SnSi5C3Ge3 in P3m1 / GFN1-xTB (tight binding) / N(E) within ~0.4 eV of E_F 0.098 states/eV per atom
CdTi2Si in P4/mmm / GGA-PBEsol / N(E) within ~0.4 eV of E_F 0.769 states/eV per atom / ΔE vs. Pmmm order 26.50 meV/atom